BaHf2O5 (barium hafnium oxide) (Cmmm) was studied in r²SCAN, where its density equals 8.46 g/cm³, its energy above competing phases equals 100 meV/atom and its cohesive energy equals 7.23 eV/atom.
NaSrTi2VSiO10 (C2) was studied in r²SCAN, where its shear modulus equals 43 GPa and its Young's modulus equals 113 GPa.
Within r²SCAN, SrIr3B2 (strontium iridium boride) (P6/mmm) is found to have a net magnetic moment of 0.0 μB/atom.
Cu2Zn2Ge (copper zinc germanide) (P-3m1) was studied in r²SCAN, where its formation energy equals 0.0 eV/atom.
CrB-type ThPt was studied in GGA-PBEsol, where its volume equals 24 Å³/atom.
Within r²SCAN+rVV10, Cu6W5S10Br6 (Cm) is found to have a density of 6.23 g/cm³, an energy above competing phases of 38 meV/atom and a cohesive energy of 4.57 eV/atom.
SrPbO3 (strontium lead oxide) (R3c) was studied in an optimally tuned hybrid (PBE-based), where its tuned share of exact exchange at short range equals 18.4 % and its spread of the Wannier function that it's tuned on equals 1.19 Å².
Within the learned potential PET-MAD, at its own relaxed structure and not DFT's, KAu2Si2 (I4/mmm) is found to have a volume in a learned potential, at its own relaxed structure of 20.38 Å³ per atom, a formation energy in a learned potential, at its own relaxed structures of -0.133 eV per atom and an energy above rivals in a learned potential, at its own relaxed structures of 152 meV per atom.
Within GGA-PBEsol, Ti3SnC (titanium tin carbide) (Pm-3m) is found to have a formation energy of -0.7 eV/atom.
Within r²SCAN, averaged at 300 K, GeSiO4 (P-421m) is found to have a mean hole mass of 3.63 mₑ.
Within the Bethe-Salpeter equation (on r²SCAN's bands), Rb2KH2(BH4) (P3m1) is found to have a binding energy of the lowest singlet exciton by the Bethe-Salpeter equation of 1.334 eV, a height of the first bright exciton above the lowest singlet of 0.000 meV, a total oscillator strength of the first bright exciton of 3.05 per nm³, a best-polarised oscillator strength of the first bright exciton of 4.6 per nm³ and a height of the lowest singlet exciton above the lowest triplet of 502.4 meV.
RbLuF4 (rubidium lutetium fluoride) (P4/mbm) was studied in r²SCAN, of the electrons alone, at long wavelengths, where its refractive index equals 1.427 and its birefringence equals 0.003.
Within an independent-particle absorption spectrum (r²SCAN, shifted to HSE06's gap), monoclinic GaAlO3 is found to have an electronic permittivity by independent particles of 3.13, a long-wave birefringence by independent particles of 0.024, a long-wave refractive index by independent particles of 1.77, a birefringence at 589 nm, if that lies below the direct gap of 0.027, a refractive index at 589 nm, if that lies below the direct gap of 1.79 and a spread of the onset of absorption between polarisations of 0.68 eV.
Within r²SCAN, from the optical spectrum, monoclinic Nb6C5 (C2/m) is found to have a plasma energy of the free electrons of 3.74 eV.
GaTeCl (Pnnm) was studied in r²SCAN+rVV10, where its hole mass in the heaviest direction equals 2.70 mₑ, its holes' distance to the next band at their edge equals 0.17 eV, its electrons' least distance to the next band, among the states near their edge equals 0.00 eV, its holes' least distance to the next band, among the states near their edge equals 0.00 eV, its hole mass in the lightest direction within the layers equals 0.20 mₑ and its ratio of the heaviest to the lightest hole mass within the layers equals 4.4.
BeSe (Fm-3m) was studied in r²SCAN, where its net magnetic moment equals 0.0 μB/atom.